{"formula": "bare TiN(100)", "case": "ordered monolayer of the phosphonic acid C6H6F9O3P (R-PO(OH)2 → RPO3H* + ½ H2, R = 1H,1H,2H,2H-perfluorohexyl)", "xc": "optB88-vdW on rev-vdW-DF2 geometries", "remark": "this kind of calculation missed its lab check", "packing density with the lowest energy per molecule among 2.8, 3.2 and 3.74 [molecules/nm²]": 3.74}
{"formula": "hydroxylated monoclinic-phase ZrO2 (-111), bridging OH density 4.5 per nm²", "case": "ordered monolayer of the silanetriol C12H28O3Si (O-H* + R-Si(OH)3 → O-Si(OH)2R* + H2O, R = dodecyl)", "xc": "BEEF-vdW on rev-vdW-DF2 geometries", "remark": "this kind of calculation missed its lab check; the silanes aren't cross-linked; at one density or more, includes a rearrangement of the surface; at one density or more, protons moved, so the layer isn't quite the equation's product", "molecular surface concentration (2.25 or 4.51, whichever has the lower energy per molecule) [molecules/nm²]": 2.25}
{"formula": "pristine Cu(110)", "case": "ordered monolayer of the thiol C12H26S (R-SH → RS* + ½ H2, R = dodecyl)", "xc": "r²SCAN+rVV10 on rev-vdW-DF2 geometries", "remark": "this kind of calculation missed its lab check; without the metal adatoms that real thiolates bind", "packing density with the lowest energy per molecule among 3.72, 4.46 and 5.58 [molecules/nm²]": 4.46}
{"formula": "pristine Ta(110)", "case": "ordered monolayer of the alkyne C20H38 (R-C≡CH → RCC* + ½ H2, R = octadecyl)", "xc": "BEEF-vdW on rev-vdW-DF2 geometries", "remark": "this kind of calculation missed its lab check", "packing density with the lowest energy per molecule among 3.72, 4.35 and 5.21 [molecules/nm²]": 4.35}
{"formula": "pristine (1-102) face of the α polymorph of Al2O3", "case": "ordered monolayer of the alcohol C10H5F17O (R-OH → RO* + H*, R = 1H,1H,2H,2H-perfluorodecyl, H* on a surface anion)", "xc": "optB88-vdW on rev-vdW-DF2 geometries", "remark": "this kind of calculation missed its lab check", "packing density with the lowest energy per molecule among 2.05, 2.74 and 3.08 [molecules/nm²]": 2.05}
{"formula": "bare NiAl(110)", "case": "ordered monolayer of the phosphonic acid C18H39O3P (R-PO(OH)2 → RPO3* + H2, R = octadecyl)", "xc": "BEEF-vdW on rev-vdW-DF2 geometries", "remark": "this kind of calculation missed its lab check; at one density or more, the molecules pull a cation off the surface, and may etch it", "molecular surface concentration (3.46 or 4.33, whichever has the lower energy per molecule) [molecules/nm²]": 3.46}
{"formula": "bare θ-TaN(0001), ending in Ta", "case": "ordered monolayer of the carboxylic acid C7H6O2 (R-COOH → RCOO* + ½ H2, R = phenyl)", "xc": "BEEF-vdW on rev-vdW-DF2 geometries", "remark": "this kind of calculation missed its lab check; at one density or more, a carboxylate has bent over, and binds through its carbon too; at one density or more, a packing with broken molecules is lower, so the layer may not last; at one density or more, a ring has leant over, and binds through its carbons", "packing density with the lowest energy per molecule among 3.36, 3.84 and 4.48 [molecules/nm²]": 3.36}
{"formula": "pristine Au(111)", "case": "ordered monolayer of the phosphonic acid C12H24F3O3P (R-PO(OH)2 → RPO3H* + ½ H2, R = 12,12,12-trifluorododecyl)", "xc": "optB88-vdW on rev-vdW-DF2 geometries", "remark": "this kind of calculation missed its lab check; without the herringbone reconstruction", "packing density with the lowest energy per molecule among 3.43, 3.92 and 4.58 [molecules/nm²]": 4.58}
{"formula": "pristine Rh(111)", "case": "ordered monolayer of the carboxylic acid C12H24O3 (R-COOH → RCOO* + ½ H2, R = 11-hydroxyundecyl)", "xc": "BEEF-vdW on rev-vdW-DF2 geometries", "remark": "this kind of calculation missed its lab check", "packing density with the lowest energy per molecule among 4.02, 4.6 and 5.36 [molecules/nm²]": 4.02}
{"formula": "pristine Nb(110)", "case": "ordered monolayer of the phosphonic acid C4H11O3P (R-PO(OH)2 → RPO3H* + ½ H2, R = butyl)", "xc": "r²SCAN+rVV10 on rev-vdW-DF2 geometries", "remark": "this kind of calculation missed its lab check", "packing density with the lowest energy per molecule among 3.72, 4.34 and 5.21 [molecules/nm²]": 4.34}
{"formula": "bare tetragonal SrTiO3(001), TiO2-ended", "case": "ordered monolayer of the amine C12H27N (R-NH2 → RNH2*, R = dodecyl)", "xc": "optB88-vdW on rev-vdW-DF2 geometries", "remark": "this kind of calculation missed its lab check", "molecular surface concentration (3.3 or 4.95, whichever has the lower energy per molecule) [molecules/nm²]": 3.30}
{"formula": "pristine RuO2(110)", "case": "ordered monolayer of the alcohol C4H10O (R-OH → RO* + H*, R = butyl, H* on a surface anion)", "xc": "rev-vdW-DF2", "remark": "this kind of calculation missed its lab check; r2SCAN+rVV10's magnetism here may be an artefact; at one density or more, protons moved, so the layer isn't quite the equation's product; at one density or more, without spin, though the layer may be magnetic", "packing density with the lowest energy per molecule among 2.55, 3.4 and 5.1 [molecules/nm²]": 2.55}
{"formula": "bare MgO(100)", "case": "ordered monolayer of the alcohol C8H18O (R-OH → RO* + H*, R = octyl, H* on a surface anion)", "xc": "BEEF-vdW on rev-vdW-DF2 geometries", "remark": "this kind of calculation missed its lab check; at one density or more, protons moved, so the layer isn't quite the equation's product", "packing density with the lowest energy per molecule among 3.25, 3.79 and 4.55 [molecules/nm²]": 4.55}
{"formula": "diamond(111), with one H on each top C atom", "case": "ordered monolayer of the alkyne C20H38 (C-H* + R-C≡CH → C-CH=CHR*, R = octadecyl)", "xc": "BEEF-vdW on rev-vdW-DF2 geometries", "remark": "this kind of calculation missed its lab check", "packing density with the lowest energy per molecule among 3.65, 4.56 and 5.21 [molecules/nm²]": 3.65}
{"formula": "pristine Pt(111)", "case": "ordered monolayer of the sulfonic acid C6H6O3S (R-SO3H → RSO3* + ½ H2, R = phenyl)", "xc": "optB88-vdW on rev-vdW-DF2 geometries", "remark": "this kind of calculation missed its lab check; at one density or more, includes a rearrangement of the surface", "packing density with the lowest energy per molecule among 3.75, 4.28 and 5 [molecules/nm²]": 5.00}
{"formula": "clean rutile SnO2 (110) surface", "case": "ordered monolayer of the thiol C6HF5S (R-SH → RS* + H*, R = pentafluorophenyl, H* on a surface anion)", "xc": "BEEF-vdW on rev-vdW-DF2 geometries", "remark": "this kind of calculation missed its lab check; sensitive to the slab's thickness", "packing density with the lowest energy per molecule among 1.86, 2.33 and 3.11 [molecules/nm²]": 1.86}